formula  system  method  remark  result
second intermediate along the pathway by which H3PO4 breaks the Si–O bond of SiF3-OSi(OSiH3)3 (a cluster representing SiO2) in water  3 further explicit waters, etchant at 1 mol/L, associative path; at this point: adduct  ωB97M-V/SMD//B3LYP-D4  -  Si-O Wiberg bond order (bond to the leaving group) 0.40; intrinsic atomic orbital charge on the central Si 2.05 e; intrinsic atomic orbital charge on the leaving O -0.85 e
SiF3-OPO(OH)2 (solvent: water)  reactant state, dash marks the bond to be attacked  ωB97M-V/SMD//B3LYP-D4  -  Si-O Wiberg bond order (bond to the leaving group) 0.73; intrinsic atomic orbital charge on the central Si 2.18 e; intrinsic atomic orbital charge on the leaving O -0.98 e; HOMO energy -11.696 eV; LUMO energy (may be a diffuse state) 0.515 eV
first transition state in the aqueous cleavage of the Si-O bond of SiF3-OSiH3 (a cluster model of SiO2) by HF with acetic acid  3 further explicit waters, etchant at 1 mol/L, its parts already together, associative path; at this point: Si-F forms and H transfer  ωB97M-V/SMD//B3LYP-D4  -  Si-O Wiberg bond order (bond to the leaving group) 0.77; intrinsic atomic orbital charge on the central Si 2.08 e; intrinsic atomic orbital charge on the leaving O -1.01 e; Si-F Wiberg bond order (forming bond) 0.19
the first transition state in the aqueous cleavage of the Si-O bond of Si(OH)3-OHf(OH)3 (a cluster model of a silicate of Hf) by HF  3 further explicit waters, etchant at 1 mol/L, associative path; at this point: Si-F forms  ωB97M-V/SMD//B3LYP-D4  -  Si-O Wiberg bond order (bond to the leaving group) 0.77; intrinsic atomic orbital charge on the central Si 1.88 e; intrinsic atomic orbital charge on the leaving O -0.97 e; Si-F Wiberg bond order (forming bond) 0.27
the second intermediate in the aqueous cleavage of the Si-O bond of Si(OSiH3)(OH)2-OSiH3 (a cluster model of SiO2) by HF  6 further explicit waters, etchant at 1 mol/L, associative path; at this point: adduct  ωB97M-V/SMD//B3LYP-D4  -  Si-O Wiberg bond order (bond to the leaving group) 0.35; intrinsic atomic orbital charge on the central Si 1.92 e; intrinsic atomic orbital charge on the leaving O -0.86 e; Si-F Wiberg bond order (new bond) 0.53
intermediate in the aqueous cleavage of the Si-O bond of Si(OH)3-OSO2OH (a cluster model of SiO2 in sulfuric acid) by OH⁻  3 further explicit waters, etchant at 1 mol/L, associative path; at this point: adduct  ωB97M-V/SMD//B3LYP-D4  -  Si-O Wiberg bond order (bond to the leaving group) 0.50; intrinsic atomic orbital charge on the central Si 1.88 e; intrinsic atomic orbital charge on the leaving O -0.96 e
transition state 3 in the aqueous-phase Si–O scission of the SiO2 model cluster Si(OSiH3)3-OSiH3 by H3PO4  3 further explicit waters, etchant at 1 mol/L, associative path; at this point: Si-O breaks  ωB97M-V/SMD//B3LYP-D4  -  Si-O Wiberg bond order (bond to the leaving group) 0.22; intrinsic atomic orbital charge on the central Si 1.89 e; intrinsic atomic orbital charge on the leaving O -0.86 e
second transition state in the aqueous cleavage of the Si-O bond of SiH3-OSiH3 (a cluster model of hydrogen silsesquioxane) by acid hydrolysis with H3O⁺  3 further explicit waters, etchant at 1 mol/L, associative path; at this point: H transfer  ωB97M-V/SMD//B3LYP-D4  -  Si-O Wiberg bond order (bond to the leaving group) 0.45; intrinsic atomic orbital charge on the central Si 0.97 e; intrinsic atomic orbital charge on the leaving O -0.91 e
first intermediate in the aqueous cleavage of the Si-O bond of Si(NHSiH3)(OSiH3)(OH)-OSiH3 (a cluster model of silicon oxynitride) by HF  3 further explicit waters, etchant at 1 mol/L, associative path; at this point: adduct  ωB97M-V/SMD//B3LYP-D4  -  Si-O Wiberg bond order (bond to the leaving group) 0.48; intrinsic atomic orbital charge on the central Si 1.86 e; intrinsic atomic orbital charge on the leaving O -0.98 e; Si-F Wiberg bond order (new bond) 0.48
first transition state in the aqueous cleavage of the Si-O bond of Si(CH3)2F-OSiH3 (a cluster model of a low-k organosilicate) by HF2⁻  3 further explicit waters, etchant at 1 mol/L, associative path; at this point: Si-F forms  ωB97M-V/SMD//B3LYP-D4  -  Si-O Wiberg bond order (bond to the leaving group) 0.72; intrinsic atomic orbital charge on the central Si 1.76 e; intrinsic atomic orbital charge on the leaving O -1.01 e; Si-F Wiberg bond order (forming bond) 0.14
transition state 3 in the aqueous-phase Si–O scission of the SiO2 model cluster SiF3-OSi(OH)3 by H2SO4  3 further explicit waters, etchant at 1 mol/L, its parts already together, associative path; at this point: H transfer  ωB97M-V/SMD//B3LYP-D4  -  Si-O Wiberg bond order (bond to the leaving group) 0.41; intrinsic atomic orbital charge on the central Si 1.96 e; intrinsic atomic orbital charge on the leaving O -0.89 e
Si(OH)3-OGa(OH)2(H2O) (solvent: water)  reactant state, dash marks the bond to be attacked  ωB97M-V/SMD//B3LYP-D4  -  Si-O Wiberg bond order (bond to the leaving group) 0.82; intrinsic atomic orbital charge on the central Si 1.95 e; intrinsic atomic orbital charge on the leaving O -1.03 e; HOMO energy -11.000 eV; LUMO energy (may be a diffuse state) 0.360 eV
first transition state in the aqueous cleavage of the Si-O bond of Si(OH)F2-OSiH3 (a cluster model of SiO2) by water (helped by F⁻)  3 further explicit waters, etchant at 1 mol/L, associative path; at this point: Si-O forms and H transfer  ωB97M-V/SMD//B3LYP-D4  -  Si-O Wiberg bond order (bond to the leaving group) 0.72; intrinsic atomic orbital charge on the central Si 1.99 e; intrinsic atomic orbital charge on the leaving O -1.02 e; Si-O Wiberg bond order (forming bond) 0.25
TS2 structure on the Si–O cleavage pathway of Si(OH)3-OSiF3 (a molecular model of SiO2) reacting with HF in water  3 further explicit waters, etchant at 1 mol/L, associative path; at this point: Si-O breaks and H transfer  ωB97M-V/SMD//B3LYP-D4  -  Si-O Wiberg bond order (bond to the leaving group) 0.20; intrinsic atomic orbital charge on the central Si 1.96 e; intrinsic atomic orbital charge on the leaving O -1.03 e
second intermediate in the aqueous cleavage of the Si-O bond of Si(OH)2-O in the ring Si(OH)2O(Si(OH)2O) (a cluster model of strained SiO2) by H3PO4  3 further explicit waters, etchant at 1 mol/L, associative path; at this point: adduct  ωB97M-V/SMD//B3LYP-D4  -  Si-O Wiberg bond order (bond to the leaving group) 0.49; intrinsic atomic orbital charge on the central Si 1.88 e; intrinsic atomic orbital charge on the leaving O -1.03 e
third transition state in the aqueous cleavage of the Si-O bond of SiF3-OPO(OH)2 (a cluster model of phosphosilicate glass) by HF2⁻  3 further explicit waters, etchant at 1 mol/L, associative path; at this point: Si-F forms and 3 H transfers  ωB97M-V/SMD//B3LYP-D4  -  Si-O Wiberg bond order (bond to the leaving group) 0.54; intrinsic atomic orbital charge on the central Si 2.00 e; intrinsic atomic orbital charge on the leaving O -0.98 e; Si-F Wiberg bond order (forming bond) 0.09
first transition state in the aqueous cleavage of the Si-O bond of Si(OH)3-OB(OH)3⁻ (a cluster model of borosilicate glass) by acid hydrolysis with H3O⁺  3 further explicit waters, etchant at 1 mol/L, associative path; at this point: Si-O forms  ωB97M-V/SMD//B3LYP-D4  -  Si-O Wiberg bond order (bond to the leaving group) 0.54; intrinsic atomic orbital charge on the central Si 1.91 e; intrinsic atomic orbital charge on the leaving O -0.76 e; Si-O Wiberg bond order (forming bond) 0.22
the first intermediate in the aqueous cleavage of the Si-O bond of Si(OH)3-OPO(OH)2 (a cluster model of phosphosilicate glass) by water (helped by H3PO4)  3 further explicit waters, etchant at 1 mol/L, associative path; at this point: adduct  ωB97M-V/SMD//B3LYP-D4  -  Si-O Wiberg bond order (bond to the leaving group) 0.59; intrinsic atomic orbital charge on the central Si 1.89 e; intrinsic atomic orbital charge on the leaving O -0.98 e
the intermediate in the aqueous cleavage of the Si-O bond of Si(OH)2-O in the ring Si(OH)2O(SiH2O) (a cluster model of strained SiO2) by HF with H3O⁺  3 further explicit waters, etchant at 1 mol/L, its parts already together, associative path; at this point: adduct  ωB97M-V/SMD//B3LYP-D4  -  Si-O Wiberg bond order (bond to the leaving group) 0.45; intrinsic atomic orbital charge on the central Si 1.92 e; intrinsic atomic orbital charge on the leaving O -1.00 e; Si-F Wiberg bond order (new bond) 0.53
second transition state in the aqueous cleavage of the Si-O bond of Si(CH3)3-OSi(OH)3 (a cluster model of a silylated oxide or low-k film) by OH⁻ with N(CH3)4⁺  3 further explicit waters, etchant at 1 mol/L, its parts already together, associative path; at this point: Si-O breaks  ωB97M-V/SMD//B3LYP-D4  -  Si-O Wiberg bond order (bond to the leaving group) 0.18; intrinsic atomic orbital charge on the central Si 1.53 e; intrinsic atomic orbital charge on the leaving O -1.06 e
second transition state in the aqueous cleavage of the Si-O bond of Si(OH)3-OB(OH)3⁻ (a cluster model of borosilicate glass) by OH⁻  3 further explicit waters, etchant at 1 mol/L, associative path; at this point: Si-O breaks and H transfer  ωB97M-V/SMD//B3LYP-D4  continuum solvation is poor at so high a charge  Si-O Wiberg bond order (bond to the leaving group) 0.43; intrinsic atomic orbital charge on the central Si 1.85 e; intrinsic atomic orbital charge on the leaving O -0.81 e
second transition state in the aqueous cleavage of the Si-O bond of Si(OSiH3)3-OH (a cluster model of SiO2) by F⁻ with NH4⁺  3 further explicit waters, etchant at 1 mol/L, its parts already together, associative path; at this point: H transfer  ωB97M-V/SMD//B3LYP-D4  a structure keeps a stray imaginary mode  Si-O Wiberg bond order (bond to the leaving group) 0.48; intrinsic atomic orbital charge on the central Si 1.90 e; intrinsic atomic orbital charge on the leaving O -0.78 e
fourth transition state in the aqueous cleavage of the Si-O bond of SiF3-OB(OH)2 (a cluster model of borosilicate glass) by F⁻  3 further explicit waters, etchant at 1 mol/L, associative path; at this point: Si-O breaks  ωB97M-V/SMD//B3LYP-D4  -  Si-O Wiberg bond order (bond to the leaving group) 0.06; intrinsic atomic orbital charge on the central Si 2.03 e; intrinsic atomic orbital charge on the leaving O -0.75 e
second intermediate in the aqueous cleavage of the Si-O bond of Si(OH)3-OH by two HF  3 further explicit waters, etchant at 1 mol/L, its parts already together, associative path; at this point: adduct  ωB97M-V/SMD//B3LYP-D4  -  Si-O Wiberg bond order (bond to the leaving group) 0.41; intrinsic atomic orbital charge on the central Si 1.93 e; intrinsic atomic orbital charge on the leaving O -0.72 e; Si-F Wiberg bond order (new bond) 0.51